DFT results

| Compound | Space group | Theory | Volume [Å³/atom] |
|---|---|---|---|
| magnesium yttrium platinum silicide MgYPt2Si2 | P-3m1, No. 164 | DFT-PBEsol | 17.1 |
| intermetallic MgSc2In | Fm-3m, No. 225 | PET-OMAD-S (machine-learned potential) | 21.7 |